Simulation summary

Boltzmann equation in r2SCAN+rVV10 predicts that In4AsP3 (space group I-42m) (temperature: 300) has an average κ_lat (r2SCAN+vdW, 300 K) of 39.0 W/m-K, a r2SCAN BTE phonon thermal conductivity κph in the direction of poorest heat conduction at room temperature of 37.11 W/m-K, a κL,max/κL,min at room temperature (r2SCAN, BTE) of 1.08, a r2SCAN BTE mode-averaged phonon linewidth normalized by frequency at room temperature of 0.60 % and a Wigner coherence term as a fraction of the total lattice thermal conductivity at room temperature (r2SCAN, Boltzmann transport) of 0.00 %. Boltzmann equation in r2SCAN+rVV10 predicts that BeZn3Te4 (space group No. 121) (temperature: 300) has an average κ_lat (r2SCAN+vdW, 300 K) of 15.83 W/m-K, a r2SCAN BTE phonon thermal conductivity κph in the direction of poorest heat conduction at room temperature of 15.14 W/m-K, a κL,max/κL,min at room temperature (r2SCAN, BTE) of 1.07, a r2SCAN BTE mode-averaged phonon linewidth normalized by frequency at room temperature of 0.70 % and a Wigner coherence term as a fraction of the total lattice thermal conductivity at room temperature (r2SCAN, Boltzmann transport) of 1.00 %. Boltzmann equation in r2SCAN+rVV10 predicts that DyICl2 (space group No. 63) (temperature: 300) has an average κ_lat (r2SCAN+vdW, 300 K) of 2 W/m-K, a r2SCAN BTE phonon thermal conductivity κph in the direction of poorest heat conduction at room temperature of 0.67 W/m-K, a κL,max/κL,min at room temperature (r2SCAN, BTE) of 5.49, a r2SCAN BTE mode-averaged phonon linewidth normalized by frequency at room temperature of 2.97 % and a Wigner coherence term as a fraction of the total lattice thermal conductivity at room temperature (r2SCAN, Boltzmann transport) of 4.32 %.